Compound & Space group & Case & Theory & Remark & Static k value \\
\hline
tetragonal ordered Hf$_{0.25}$Ti$_{0.25}$Zr$_{0.5}$O$_2$ & I$\bar{4}$2m & -0.75% (110) biaxial strain & GGA-PBE & - & 39.9 \\
rhombohedral ordered In$_{0.2}$Al$_{0.8}$N & R$\bar{3}$m & -2.25% (0001) biaxial strain & GGA-PBEsol & - & 19.6 \\
SnSiO4 & I-4m2 & - & GGA-PBEsol & - & 22.3 \\
monoclinic ordered Hf$_{0.5}$Zr$_{0.5}$GeO$_4$ & Cm & in the HfZrTi$_2$O$_8$ lattice & r2SCAN meta-GGA & - & 14.3 \\
monoclinic ordered Sn$_{0.25}$Si$_{0.75}$O$_2$ & C2/m & -1% (010) biaxial strain & GGA-PBEsol & - & 12.8 \\
rhombohedral ScAl$_2$GaO$_6$ & R3 & - & GGA-PBEsol & - & 14.1 \\
tetragonal ordered Cd$_{0.5}$Zn$_{0.5}$Te & P$\bar{4}$m2 & - & GGA-PBE & doubtful & 13.0 \\
tetragonal ordered ZrGe$_{0.5}$Si$_{0.5}$O$_4$ & I$\bar{4}$ & - & GGA-PBEsol & - & 17.2 \\